{"compound": "KIrGe", "space_group": "P4/nmm", "system": "(001) surface, slab: large", "method": "BEEF-vdW, on RPBE's structures", "remark": "relaxed again to a c axis 28% longer than its try's", "CO adsorption energy (BEEF-vdW) [eV]": -0.37}
{"compound": "P3 Ti2", "space_group": "P6_3/mmc", "system": "(0001) facet, slab: large", "method": "BEEF-vdW, on RPBE's structures", "CO adsorption energy (BEEF-vdW) [eV]": -0.22}
{"compound": "Cl1 Na1 Nb4 O5", "space_group": "P4/mmm", "system": "(001) facet", "method": "BEEF-vdW, on RPBE's structures", "CO adsorption energy (BEEF-vdW) [eV]": -0.87}
{"compound": "Ag5 Hf12 Os4 Re5", "space_group": "P4/m", "system": "(100) facet", "method": "BEEF-vdW, on RPBE's structures", "CO adsorption energy (BEEF-vdW) [eV]": -2.79}
{"compound": "Al1 B2 Mo2", "space_group": "I-4m2", "system": "(001) facet, slab: large", "method": "BEEF-vdW, on RPBE's structures", "CO adsorption energy (BEEF-vdW) [eV]": -1.51}
{"compound": "Al2 Li1 Pd1", "space_group": "Fm-3m", "system": "(110) facet", "method": "BEEF-vdW, on RPBE's structures", "CO adsorption energy (BEEF-vdW) [eV]": -0.60}
{"compound": "B2 Ge1 Mo2", "space_group": "Pmmn", "system": "(001) facet, slab: large", "method": "BEEF-vdW, on RPBE's structures", "remark": "relaxed again to a c axis 17% longer than its try's", "CO adsorption energy (BEEF-vdW) [eV]": -0.06}
{"compound": "γ-Nb4N3", "system": "(100) facet", "method": "BEEF-vdW, on RPBE's structures", "CO adsorption energy (BEEF-vdW) [eV]": -2.18}